DFT results

Crystal; Symmetry; Case; Functional; Electron affinity [eV]; experimental value
Zn6S5Se; P31m; (10-10) face, 5.7 Å film; DFT-LDA; 3.69; -
CaAg2S2; P-3m1; (11-20) face, 8.3 Å film; r2SCAN+SOC; 3.48; -
In4GaP5; I-4; (100) face, 13.7 Å film; HSE03; 3.25; -
Sr2HgAsSb; Cmc21; (100) surface, 6.9 Å film; r2SCAN meta-GGA; 2.83; -
Bi2Ge2O7; C2/m; (110) surface, 17.0 Å film; HSE12; 3.41; -
RbY2TlS4; P-6m2; (11-20) face, 6.0 Å film; HSE06 hybrid DFT; 1.78; -
Rb2HgO2; I4/mmm; (110) face, 11.6 Å film; PBEsol+D3(BJ); 1.76; -
BaCo2F6; P-31m; (11-20) face, 5.3 Å film; r2SCAN meta-GGA; 3.62; -
CdTe; Pbca; (010) face, 9.2 Å film; r2SCAN meta-GGA; 3.61; CdTe (F-43m): electron affinity 4.28 eV (p-type)
YZnAsO; R-3m; (11-20) face, 9.8 Å film; r2SCAN+D3(BJ)-ATM; 2.83; -
In5NP2As2; Cm; (010) face, 4.1 Å film; GGA-PBEsol; 3.71; -
NaRaIrH6; F-43m; (110) face, 5.6 Å film; HLE17; 1.48; -